First-principles data

With PBEsol, we obtain for Cr12 Fe2 Ru1 in I4/m, #87 an E_form of 0.08 eV per atom.
Calculations on Ga6 S1 Se5 in Cm, #8 with LDA (remark: doubtful: it includes the strain energy of another functional's geometry) yield an E_form of -0.57 eV per atom.
With PBEsol, we obtain for As1 Fe1 Ti1 in P-62m, #189 a calculated Eg of 0.00 eV.
Calculations on Ba2 Na2 O2 S4 U1 in P-1, #2 with HSE06 yield a calculated largest energy gap near the Fermi level of 2.595 eV and a calculated electronic gap between occupied and empty levels of 2.595 eV.
With LDA, we obtain for Cr1 Hf1 S2 Te2 in P2/m, #10 (remark: doubtful: the k-mesh, or the interpolation on it, may be too coarse) a mean density of states in a window of roughly ±0.2 eV centred on EF of 0.465 states/eV per atom and a spin polarization P close to the Fermi level of 52.57 %.
With r2SCAN, we obtain for scandium at the hafnium position (Sc_Hf) in C3 Hf1 Nb1 W1 in P3m1, #156 (1 in 4) a mean density of states in a window of roughly ±0.4 eV centred on EF of 0.261 states/eV per atom.
Calculations on bromine at the selenium position (Br_Se) (site 5 of 5) in Hf4 S2 Se5 Te1 in Pm, #6 (1 in 10) with r²SCAN+rVV10 (remark: doubtful) yield a net magnetic moment of the simulation cell (spin only) of 0.048 μB and a largest local magnetic moment (spin contribution) of 0.015 μB.
Calculations on neutral interstitial boron (B_i) in Ag1 Al3 Cu4 in Pmma, #51 (32-atom cell, from the pure elements) with r²SCAN+SOC (remark: doubtful: it includes the strain energy of another functional's geometry) yield an E_f of 2.65 eV.
With HISS, we obtain for the (100) surface plane of Sr3As2 (tristrontium diarsenide) in Immm, #71 (11.4 Å film) a work function φ of 3.25 eV.
Calculations on a neutral vacant aluminum site (Va_Al) (site 1 of 2) in Al1 H1 Li1 O5 P1 in P-1, #2 (36-atom cell) with LDA (remark: doubtful: differences from other cells or methods may come from unequal k-meshes, smearings or other settings) yield a largest local magnetic moment (spin contribution) of 0.355 μB.
With PBEsol, we obtain for the (010) surface plane of Fe1 Ga1 Pt3 in C2/c, #15 (7.2 Å film) (remark: doubtful) a mean density of states in a window of roughly ±0.2 eV centred on EF of 0.940 states/eV per atom and a spin polarization P close to the Fermi level of -52.06 %.
With PBEsol, we obtain for Al2 Ca1 Zn2 in P4/nmm, #129 a lowest Γ-point phonon frequency excluding acoustic modes (imaginary reported as negative) of 70.60 1/cm.